DFT results

According to r2SCAN with HSE06 band edges, N on S's site in Cu2CdGeTeS3 [Cm] (site 2a at 0.88 0 0.73, in the growth that favours it most) has a formation energy ΔEf with the Fermi level at the center of the bandgap of 2.29 eV. At the r2SCAN with HSE06 band edges level, a vacant Ba site in monoclinic Ba₂BiSbO₆ shows a (2-/0) transition level above the valence band of 0.15 eV and a (2-/0) transition level below the conduction band of 2.66 eV. At the r2SCAN level, Al₄B₆O₁₅ [R3] shows a minimum B–O interatomic distance of 1.35 angstrom and a minimum Al–O interatomic distance of 1.84 angstrom. At the r2SCAN level, a (1 3 2̄) slab of Sc-Ga compound Sc₅Ga₃ [C2/m] (top layer Sc, then ScGa) shows a surface formation energy of 1.33 J/m^2.